1. TmAgSe2 (P212121): DFT-r2SCAN (remark: without LO-TO splitting) highest phonon wavenumber at q = 0 (without LO–TO splitting) 206 cm^-1
2. AlHSiSr (P3m1): DFT-r2SCAN NLO coefficient d_powder 125 pm/V, maximum SHG coefficient d for parallel pump and harmonic polarizations 245 pm/V, Miller coefficient 0.115 pm/V
3. ZnAlON (Pmc21): DFT-r2SCAN (remark: without LO-TO splitting) highest phonon wavenumber at q = 0 (without LO–TO splitting) 778 cm^-1
4. barium oxide (BaO) (P63/mmc), n-type conduction: r²SCAN + spin-orbit coupling (PF/τ)_max (300 K, abs(S) ≥ 100 μV/K) 2.9 ×10¹⁰ W/(m K² s), (PF/τ)_max (600 K, abs(S) ≥ 100 μV/K) 22 ×10¹⁰ W/(m K² s)
5. CaGeZn (P-6m2): HSE06 + spin-orbit coupling undoped electrical conductivity over relaxation time at 300 K 80 ×10¹⁸ per Ω m s, undoped electrical conductivity over relaxation time at 600 K 81 ×10¹⁸ per Ω m s, undoped electrical conductivity over relaxation time at 900 K 84 ×10¹⁸ per Ω m s
6. GeInSe3 (P-31m), evaluated at temperature T = 600 K: r²SCAN+rVV10 median speed of heat-carrying phonons along the highest-κ direction 1.9 km/s, median lifetime of heat-carrying phonons along the direction of highest thermal conductivity 7.0 ps
7. MnSiY (P4/nmm): DFT-r2SCAN mean on-site force constant Φii of Y 115 N/m, mean on-site force constant Φii of Mn 120 N/m, mean on-site force constant Φii of Si 128 N/m
8. CaY3Mn4O12 (Pm), at 300 K: r²SCAN+U cubic-to-harmonic force ratio in percent at classical thermal displacements 15, percent of heat-carrying phonon scattering due to four-phonon processes 4, percentage contribution of tunneling to thermal conductivity 16